Sc2 Te4 Zr1 (C2/m, No. 12) by r2SCAN+rVV10 → V/N 28.2 Å3/atom
Be1 Cd4 Se5 (I-4, No. 82) by DFT (r2SCAN) → V/N 26.0 Å3/atom